Simulation summary

crystal, space group, functional, result, observed
AlB2P3O12, C2, HSE06, computed direct band gap 8.48 eV, -
tetragonal K2MgH4, "I4/mmm, No. 139", HSE06, computed direct band gap 4.92 eV, -
rhombohedral CuInHfO4, "R3m, No. 160", r²SCAN, computed direct band gap 0.05 eV, -
K2Mg3SiP4, C222, HSE06, computed direct band gap 2.45 eV; density 2.06 g/cm^3; E_compound − E_competing phases 29 meV per atom, -
beta-trisilicon tetranitride, -, HSE06, computed direct band gap 6.00 eV, "Si3N4 (γ, spinel, Fd-3m): band gap = 5.05 eV"
monoclinic HfBr2Cl2, "P2/c, No. 13", HSE06, computed direct band gap 4.44 eV, -
trigonal TlGa(SO4)2, "P321, No. 150", HSE06, computed direct band gap 6.59 eV, -
hexagonal CuGa3O5, "P-6m2, No. 187", r²SCAN, computed direct band gap 1.74 eV, -